{"compound": "initially clean AlN(10-10) with 4.3 adsorbed HCl molecules per nm²", "system": "0.93 nm² surface cell", "method": "rev-vdW-DF2//r2SCAN+rVV10", "vacuum-level shift ΔE_vac from the unmodified surface, with the slab-interior potential as reference [eV]": 1.55}